Computed values

At the optB88-vdW//rev-vdW-DF2 level, the reaction Ru(tmm)(CO)3* → Ru(CO)3* + tmm* on Ru(0001) precovered with 10.1 H per nm² (1.59 nm² cell, tmm: trimethylenemethane) (remark: the same calculation in rev-vdW-DF2 missed its lab check on clean surfaces' barriers; the search may have missed a lower arrangement of the layer; DFT didn't follow the whole path; the clean surface's value is doubtful) shows an energy of the transition state less that on the clean surface, both relative to the gas of 0.68 eV. At the r2SCAN+rVV10//rev-vdW-DF2 level, H2* → 2 H* on acac-precovered Rh(111) (1.3 acac/nm²) (1.57 nm² cell, acac: acetylacetonate) (remark: the same calculation in rev-vdW-DF2 missed its lab check on clean surfaces' barriers; the slab's lower magnetic state isn't used; the clean surface's cell may differ in width) shows an energy of the transition state less that on the clean surface, both relative to the gas of 0.02 eV. At the RPBE//rev-vdW-DF2 level, N2H4* → NH2NH* + H* on Cp-precovered Mo(110) (2.3 Cp/nm²) (supercell area of 1.75 nm²) (remark: the barrier may be too high, as the path starts above the reactants' lowest state; the clean surface's cell may differ in width) shows an energy of the transition state less that on the clean surface, both relative to the gas of 0.79 eV. At the RPBE//rev-vdW-DF2 level, the splitting of adsorbed H2 into 2 adsorbed hydrogen atoms on the iridium (111) surface carrying 2.9 CH2CHCH2 species per square nanometer (supercell area of 1.03 nm²) (remark: the saddle is mainly another motion than the bond's breaking; the clean surface's value is doubtful) shows an energy of the transition state less that on the clean surface, both relative to the gas of 0.13 eV.